{"formula": "the aqueous conversion of [Fe(C2H4NO2)2(H2O)2]⁺ (octahedral, sextet, ligand bound by 2 amine N and 2 carboxyl O) to [Fe(C2H4NO2)(C2H5NO2)(OH)(H2O)2]⁺ (octahedral, sextet, ligand bound by 1 amine N and 2 carboxyl O, protonated at amine N)", "case": "balanced by liquid water; ligand, in any protonation state: glycinate", "xc": "r2SCAN-D4/SMD//B3LYP-D4 with no outer waters", "remark": "not checked against measurements", "standard Gibbs energy change at 25 °C [kJ/mol]": 2.6}
{"formula": "aqueous conversion of [CeF2(H2O)6]²⁺ (dodecahedral, singlet) to [CeF2(H2O)7]²⁺ (tricapped trigonal prismatic, singlet)", "case": "liquid water as the balancing species", "xc": "r2SCAN-D4/SMD//B3LYP-D4 with no outer waters", "remark": "not checked against measurements", "standard Gibbs energy change at 25 °C [kJ/mol]": 17.5}
{"formula": "aqueous reaction of the singlet octahedral complex [HfF(OH)4(H2O)]⁻ to give the singlet trigonal-bipyramidal complex [HfF(OH)4]⁻", "case": "liquid water as the balancing species", "xc": "ωB97M-V/SMD//B3LYP-D4 with no outer waters", "remark": "not checked against measurements", "standard Gibbs energy change at 25 °C [kJ/mol]": 9.2}
{"formula": "aqueous conversion of [Co(C2H4NO2)(H2O)4]²⁺ (octahedral, singlet, ligand bound by 1 amine N and 1 carboxyl O) to [Co(C2H4NO2)(H2O)5]²⁺ (octahedral, quintet, ligand bound by 1 carboxyl O)", "case": "balanced by liquid water; ligand, in any protonation state: glycinate", "xc": "ωB97M-V/SMD//B3LYP-D4 with no outer waters", "remark": "not checked against measurements", "standard Gibbs energy change at 25 °C [kJ/mol]": 46.3}
{"formula": "the aqueous conversion of [Ca(HO2)(H2O)6]⁺ (distorted dodecahedral, singlet, ligand bound by 1 O and 1 OH, protonated at coordinated O) to [Ca(HO2)(H2O)7]⁺ (square antiprismatic, singlet, ligand bound by 1 OH, protonated at coordinated O)", "case": "balanced by liquid water; ligand, in any protonation state: peroxide", "xc": "LC-ωPBE-D3(BJ)/SMD//B3LYP-D4 with no outer waters", "remark": "not checked against measurements", "standard Gibbs energy change at 25 °C [kJ/mol]": 10.8}
{"formula": "the aqueous conversion of [Ga(C4H2O4)(H2O)4]⁺ (octahedral, singlet, ligand bound by 2 carboxyl O) to [Ga(C4H2O4)(H2O)5]⁺ (octahedral, singlet, ligand bound by 1 carboxyl O)", "case": "balanced by liquid water; ligand, in any protonation state: maleate", "xc": "r2SCAN-D4/SMD//B3LYP-D4 with no outer waters", "remark": "not checked against measurements", "standard Gibbs energy change at 25 °C [kJ/mol]": -3.0}
{"formula": "the aqueous conversion of [Hf(C2O4)(OH)2(H2O)3] (pentagonal bipyramidal, singlet, ligand bound by 2 carboxyl O) to [Hf(C2O4)(OH)2(H2O)2] (octahedral, singlet, ligand bound by 2 carboxyl O)", "case": "balanced by liquid water; ligand, in any protonation state: oxalate", "xc": "PBE0-D3(BJ)/SMD//B3LYP-D4 with no outer waters", "remark": "not checked against measurements", "standard Gibbs energy change at 25 °C [kJ/mol]": -6.5}
{"formula": "aqueous conversion of [Ni(C6H12NO4)(H2O)2]⁺ (octahedral, triplet, ligand bound by 2 alcohol OH, 1 amine N and 1 carboxyl O, protonated at coordinated alcohol O ×2) to [Ni(C6H12NO4)(H2O)3]⁺ (octahedral, triplet, ligand bound by 1 alcohol OH, 1 amine N and 1 carboxyl O, protonated at alcohol O and coordinated alcohol O)", "case": "balanced by liquid water; ligand, in any protonation state: bicinate", "xc": "PBE0-D3(BJ)/SMD//B3LYP-D4 with no outer waters", "remark": "not checked against measurements", "standard Gibbs energy change at 25 °C [kJ/mol]": 8.6}